crystal & system & theory & closest H(ads)–Rh(surf) contact [angstrom] \\
\hline
atomic H adsorbed on Rh(111) precovered with 4.0 C per nm² & 1.01 nm² cell & rev-vdW-DF2 & 1.84 \\